First-principles data

At the r2SCAN level, a (001) film of Y$_{3}$AlSe$_{2}$ (~13 Å thick, indexed on the ordered crystal's axes) shows a work function of 2.7 eV.

At the PBEsol level, the (110) Cs$_{4}$CrTe$_{4}$ surface (space group I$\bar{4}$2m, #121) (10.6 Å thick film) shows an electron affinity of 3.0 eV.

At the r2SCAN level, the (110) surface of Y5PdCu4 (space group P4/mmm) (7.3 Å film) shows a surface energy of 1.2 J/m2.

According to HSE06, Mn$_{2}$NiPtS$_{4}$O$_{16}$ (space group C2/m, #12) (remark: doubtful) has a hole mass (harmonic mean over directions) of 7.843 m_e.

At the MS1 level, magnesium incorporated on the bismuth sublattice in SrPd$_{2}$Bi (space group R$\bar{3}$m, #166) (1/8 substitution) (remark: doubtful: it includes the strain energy of another functional's geometry) shows a substitution energy of 0.1 eV.

At the HSE12s level, the (101) Ni$_{8}$Sb surface (space group I4/mmm, #139) (12.9 Å thick film) (remark: doubtful) shows a work function of 4.1 eV.

According to HSE06, a (110) film of ScPd (about 9 Å thick, with Zr for the outermost Sc) has a work function of 2.9 eV.

According to r2SCAN, a neutral In-on-Ni antisite (next to 8 Ni and 4 V) in VNi6In (space group P4/mmm) (32-atom cell, from the pure elements) has a formation energy of 1.6 eV.